crystal; space group; theory; calculated energy gap [eV]
Co1 Si1 V1; #216; GGA-PBEsol; 0.55